DFT results

According to r²SCAN+rVV10, the (001) surface of K3Al12O4N10 (I-4m2) has an E_surf of 0.55 J/m^2.
According to DFT (r2SCAN), a (202̄3) slab of MoZrC₂ (P6₃/mmc) has an E_surf of 2.67 J/m^2.
According to DFT (r2SCAN), a (111) slab of AlInZn₂As₂S₂ (P2₁) has an E_surf of 0.58 J/m^2.
According to DFT (r2SCAN), a (111) slab of ZnTa₅ (Cmmm) has an E_surf of 2.56 J/m^2.
According to r²SCAN+rVV10, a (001) slab of Ba₄Ge₃Bi (Amm2) has an E_surf of 0.41 J/m^2.
At the DFT (r2SCAN) level, the (10-10) surface of GeSi7C8 (P3m1) shows an E_surf of 2.49 J/m^2.
According to DFT (r2SCAN), a (131) slab of Y₂LaS₄ (Cmcm) has an E_surf of 0.77 J/m^2.
At the DFT (r2SCAN) level, a (101̄1) slab of SnCa₆Te₇F₄₂ (R3) (remark: perhaps lowered by a distortion) shows an E_surf of 0.17 J/m^2.
According to r²SCAN+rVV10, the (10-1) surface of LiBi3O3SICl (P21/m) (remark: perhaps lowered by a distortion) has an E_surf of 0.56 J/m^2.
At the DFT (r2SCAN) level, the (100) surface of half-Heusler HfIrAs (F-43m) shows an E_surf of 2.03 J/m^2.
According to DFT (r2SCAN), a (213̄1) slab of Zn₃RhNi₂La₃ (P6̄2m) (spin-paired calculation) has an E_surf of 1.06 J/m^2.
At the DFT (r2SCAN) level, a (0001) slab of Sc₂LuN (P6₃/mmc) shows an E_surf of 1.22 J/m^2.
At the DFT (r2SCAN) level, a (301) slab of Au₄BaRb₂ (I4̄2d) shows an E_surf of 0.28 J/m^2.
According to DFT (PBEsol), a (011̄2) slab of Os₂Re₆HfScHo₂ (P3m1) has an E_surf of 2.73 J/m^2.
According to r²SCAN+rVV10, a (105) slab of Ir₂SrAs₂ (I4/mmm) has an E_surf of 0.88 J/m^2.
According to DFT (r2SCAN), a (101̄) slab of Zr₃MgCeN₆ (P2₁/m) (remark: may be polar) has an E_surf of 1.42 J/m^2.
According to DFT (r2SCAN), the (112) surface of orthorhombic CaZrO3 (Pnma) has an E_surf of 1.37 J/m^2.
According to DFT (r2SCAN), the (11-20) surface of B2SeS (R3m) has an E_surf of 0.92 J/m^2.
At the r²SCAN+U level, a (110) slab of VIrSr₂O₆ (I4/m) shows an E_surf of 1.28 J/m^2.
According to DFT (r2SCAN), a (011) slab of Ni₄Y₃ (Cmcm) has an E_surf of 1.35 J/m^2.
According to r²SCAN+rVV10, the (100) surface of YPtSb (F-43m) (remark: may be polar) has an E_surf of 1.49 J/m^2.
According to DFT (r2SCAN), a (103) slab of AlZnMgNaTe₄ (I4̄) has an E_surf of 0.36 J/m^2.
According to DFT (r2SCAN), a (010) slab of ReVN₃ (Cmcm) has an E_surf of 1.28 J/m^2.
At the DFT (PBEsol) level, a (010) slab of NiVB₃ (Cmcm) (spin-paired calculation) shows an E_surf of 2.00 J/m^2.